DFT results

With r²SCAN, we obtain for a vacancy of Ga in wurtzite GaN (P63mc) (net spin 0 μB at charge +1 and 1 μB at charge 0, in a metastable form at charge 0) (remark: the spin is unsure; may be a broken-symmetry spin state; such values missed their lab check) an emission width at 0 K (electron capture at charge +1) of 0.31 eV.

With DD-r2SCAN, we obtain for Ga on Ge's site next to a vacancy of Ge in diamond-cubic Ge (Fd-3m) (net spin 1 μB at charge -2 and 0 μB at charge -3) (remark: depends on the cell's size; such values missed their lab check) an emission width at 0 K (hole capture at charge -3) of 0.05 eV.

With DD-r2SCAN, we obtain for Co on Zr's site in monoclinic ZrO2 (P21/c) (net spin 4 μB at charge -1 and 3 μB at charge -2) (remark: the host also self-traps holes; such values missed their lab check) an emission width at 0 K (hole capture at charge -2) of 0.52 eV.

With r²SCAN, we obtain for Sb on Al's site in α-Al2O3 (R-3c) (net spin 0 μB at charge +2 and 1 μB at charge +1) (remark: one charge is never the lowest (negative U); such values missed their lab check) an emission width at 0 K (electron capture at charge +2) of 0.79 eV and an emission width at 0 K (hole capture at charge +1) of 0.73 eV.

With r²SCAN, we obtain for O-site As (As_{O}) in monoclinic Ga2O3 (O site surrounded by 3 Ga atoms averaging 1.91 Å away, m_tot(q = 0) = 1 μB, m_tot(q = -1) = 0 μB) (remark: one charge is never the lowest (negative U); the host also self-traps holes; such values missed their lab check) an emission width at 0 K (hole capture at charge -1) of 0.45 eV.

With DD-r2SCAN, we obtain for Si-site Re (Re_{Si}) in α-quartz SiO2 (P3221) (total magnetic moment 2 μB for q = +1 and 1 μB for q = 0) (remark: such values missed their lab check) an emission width at 0 K (electron capture at charge +1) of 0.57 eV and an emission width at 0 K (hole capture at charge 0) of 0.60 eV.

With DD-r2SCAN, we obtain for the complex formed by Hf-site Nb and a missing O atom (Nb_{Hf}–v_{O}) in baddeleyite-type HfO2 (O site surrounded by 3 Hf atoms averaging 2.08 Å away, m_tot(q = +2) = 1 μB, m_tot(q = +1) = 0 μB) (remark: a lower electronic state was found; the host also self-traps holes; such values missed their lab check) an emission width at 0 K (hole capture at charge +1) of 0.48 eV.

Calculations on the complex formed by Ga on a lattice site and a C interstitial (Ga_{Si}–C_{i}) in diamond cubic Si (Fd-3m) (overall spin moment 1 μB when the defect charge is 0, 0 μB when it is -1, metastable arrangement when it is -1) with DD-r2SCAN (remark: such values missed their lab check) yield an emission width at 0 K (hole capture at charge -1) of 0.12 eV.

Calculations on Si-site Pd (Pd_{Si}) in β-Si3N4 (P63/m) (total magnetic moment 1 μB for q = +1 and 2 μB for q = 0) with HISS (remark: the spin is unsure; such values missed their lab check) yield an emission width at 0 K (electron capture at charge +1) of 0.48 eV.

Calculations on Ga-site Cr (Cr_{Ga}) in ZnGaInO4 (P2/m) (cation-ordered cell, M = 1 μB at charge +2, M = 2 μB at charge +1) with HSE (remark: such values missed their lab check) yield an emission width at 0 K (electron capture at charge +2) of 0.52 eV.

With r²SCAN, we obtain for Hf-site Pt (Pt_{Hf}) in ZrHfO4 (Pc) (overall spin moment 1 μB when the defect charge is -1, 0 μB when it is -2, metastable arrangement when it is -2) (remark: the host also self-traps holes; such values missed their lab check) an emission width at 0 K (hole capture at charge -2) of 0.46 eV.

With DD-r2SCAN, we obtain for Al-site Sn (Sn_{Al}) in wurtzite AlN (P63mc) (total magnetic moment 0 μB for q = +1 and 1 μB for q = 0) (remark: one charge is never the lowest (negative U); such values missed their lab check) an emission width at 0 K (hole capture at charge 0) of 0.59 eV.